{"formula": "BiSbO3", "sg": "Pnma", "xc": "r2SCAN+D4", "calculated energy band gap [eV]": 2.9}
{"formula": "CrGeS3", "sg": "R-3", "xc": "HSE06", "calculated energy band gap [eV]": 2.5}
{"formula": "ZrNbAl6", "sg": "Fm-3m", "xc": "r2SCAN", "mean atomic volume [Å³/atom]": 16}
{"formula": "InSiTe3", "sg": "P-31m", "xc": "r2SCAN+rVV10", "calculated density [g cm⁻³]": 5.58, "E_compound − E_competing phases [meV atom⁻¹]": -40, "cohesive energy E_c [eV/atom]": 3.29}
{"formula": "ordered Sn0.5Ge0.5", "sg": "F-43m", "xc": "r2SCAN, with independent particles", "imaginary part of the film's refractive index at 193 nm": 2.26, "film n at 193 nm": 0.71}
{"formula": "Ga4GeSe4", "sg": "Pa-3", "case": "(100) surface", "xc": "r2SCAN", "VBM depth below vacuum [eV]": 5.6}
{"formula": "Sc6O5", "sg": "C2/m", "xc": "r2SCAN", "B_0 [GPa]": 166}
{"formula": "Ag2CuSbS4", "sg": "I-42m", "case": "temperature: 300", "xc": "HSE06", "lattice contribution to the thermal conductivity at room temperature, maximum over all directions (Boltzmann transport, HSE06) [W m-1 K-1]": 1.12, "average isotopically pure lattice thermal conductivity at room temperature (BTE, HSE06) [W m-1 K-1]": 1.07, "four-phonon scattering fraction for heat-carrying phonons at room temperature (BTE, HSE06) [%]": 32.0, "thermal-conductivity-weighted median phonon mean free path at room temperature from HSE06 BTE calculations [nm]": 24.4, "300 K lattice thermal conductivity (LTC) along a from the Peierls–Boltzmann equation using HSE06 [W m-1 K-1]": 1.12, "b-axis lattice thermal conductivity at room temperature (HSE06, phonon BTE) [W m-1 K-1]": 1.12}
{"formula": "ScAlO3", "sg": "C2/m", "measured": "ScAlO3 (orthorhombic perovskite, Pnma): bulk modulus = 232 GPa (298 K)", "xc": "r2SCAN", "B_0 [GPa]": 170}
{"formula": "GaTeBr", "sg": "Pmn21", "xc": "HSE06+D3", "mean atomic volume [Å³/atom]": 31}
{"formula": "ZrN", "sg": "P63/mmc", "measured": "ZrN (Fm-3m): formation enthalpy = -365.5 kJ/mol, or -1.894 eV/atom (298 K)", "xc": "PBEsol", "E_form [eV/atom]": -1.9}
{"formula": "NaPd4Sn4", "sg": "I4/m", "xc": "r2SCAN", "mean atomic volume [Å³/atom]": 23}